Calculated properties

Ti₃Ge (space group Pm3̄n, no. 223); AM05; volume per atom: 15.5 A^3/atom
Ta₂AlTiO₈ (space group I4̄, no. 82); DFT (r2SCAN); heat of formation: -3.12 eV per atom
Zn₄Cd₆Sr (space group P6̄m2, no. 187); DFT (r2SCAN); incompressibility: 58 GPa
AlB2-type MnB₂ (space group P6/mmm, no. 191), shear strain of +3.38% between the [11̄00] and [0001] directions; PBEsol+SOC; magnetization M: 0.00 Bohr magnetons per atom [lab value: unstrained MnB2 (AlB2 type, P6/mmm): saturation moment per atom 0.0633 μB]
Al₂YLaO₆ (space group P4/mmm, no. 123); GW (G₀W₀@HSE06); computed minimum vertical band gap: 5.556 eV
ZnCoBa₂N₂ (space group Pmmm, no. 47); hybrid DFT (HSE06); heat of formation: -0.33 eV per atom
In₂AgNi₂ (space group P3m1, no. 156); DFT-PBEsol; heat of formation: -0.08 eV per atom
PbCoIrO₆ (space group P312, no. 149); hybrid DFT (HSE06); computed bandgap: 0.00 eV